With r²SCAN+rVV10, we obtain for ScTbTe (space group P4/nmm, no. 129) a bulk modulus of 75 GPa. With r²SCAN+rVV10, we obtain for Sc9Mg3O2 (space group P-3m1) an average volume per atom of 19.7 A^3/atom. With r2SCAN meta-GGA, we obtain for Sc3InS6 (space group C2) a bulk modulus of 58 GPa. With r²SCAN+rVV10, we obtain for Ta2Ba2O7 (space group Cmcm, no. 63) an elastic shear modulus of 70 GPa and a modulus of elasticity of 174 GPa. Calculations on HgTeI (space group C2/m) with r²SCAN+rVV10 yield a frequency of the lowest-lying optic mode at the zone centre of 21 1/cm and a highest zone-centre phonon wavenumber with the longitudinal-optical (LO) correction of 170 1/cm. With G0W0 with spin-orbit coupling, we obtain for BiAsO4 (space group P21/c) a theoretical energy gap of 4.93 eV. With r²SCAN+rVV10, we obtain for the (111) surface of Pb6Te5 (space group C2/m) a surface formation energy of 0.34 J m-2. With r2SCAN meta-GGA, we obtain for Ir2NiU (space group P4/mmm, no. 123) (wavelength: 633, thickness: 10) a minimum plasma frequency over polarization directions of 2.91 eV, a ratio of the second-largest to the largest principal plasma energy of 1, a reflectance at 633 nm of 51 %, a −ε1/ε2 at 633 nm of 0.00, a L* value of 79 and an a* (redness/greenness) of -3. Calculations on Ti8C2N3 (space group C2/m, no. 12) with anisotropic Eliashberg theory in r²SCAN yield an anisotropic Eliashberg Tc (r2SCAN, with any spin-orbit correction) of 0.3 K. Calculations on Zn3TeSe2 (space group Cc) with r²SCAN+rVV10 yield a ΔHf of -0.72 eV/atom. With HSE06 hybrid DFT, we obtain for Be2CaTe3 (space group Cc, no. 9) a theoretical Eg (direct) of 2.96 eV, a theoretical band gap with SOC of 2.36 eV, a density of 4.60 g/cm³ and an energy relative to competing phases of 171 meV atom⁻¹. With r²SCAN, from the Fermi surface, we obtain for ZnZr4N3 (space group P63/mmc) an average Drude plasma frequency of 3.19 eV. With r2SCAN meta-GGA, we obtain for GaTaBr8 (space group Cmcm) a net magnetization of 0.00 μ_B/atom. Calculations on Cu2Ti3 (space group P4/nmm, no. 129) with r2SCAN meta-GGA yield an average volume per atom of 14.8 A^3/atom. Calculations on CoY3O6 (space group R-3, no. 148) with r2SCAN meta-GGA yield a net magnetization of 0.00 μ_B/atom. Calculations on Sr6MnScB6O18 (space group P-1, no. 2) with r²SCAN+U yield a ΔHf of -3.11 eV/atom.